| crystal | case | functional | remark | elastic stiffness constant C$_{44}$ [GPa] | elastic stiffness constant C$_{55}$ [GPa] | elastic stiffness constant C$_{66}$ [GPa] |
|---|---|---|---|---|---|---|
| polar orthorhombic (Pca21) ZrO2 with S on 6.25% of the anion sites | stress-free, Zr32O60S4 cell, single domain, axis 1 the long one and 3 along the polarization as counted from fluorite | r²SCAN | not checked against measurements | 52 | 82 | 111 |
| Gd-doped polar orthorhombic HfO$_{2}$ (Pca2₁) with Gd on 12.5% of cation sites and charge-compensating vacancies on 3.12% of O sites | stress-free, one quasi-random Hf28Gd4O62 cell, single domain, axis 1 the long one and 3 along the polarization as counted from fluorite | r2SCAN+rVV10 | not checked against measurements | 80 | 59 | 106 |